At the r²SCAN level, Ti2ScNa3Se6 in C2/m shows an energy offset ΔE to the next same-spin valence band of 0.00 eV.

According to r2SCAN+rVV10, Al2SrTe4 in I422 has an effective hole mass parallel to the ab plane of 0.71 mₑ and a hole effective mass along c of 0.42 mₑ.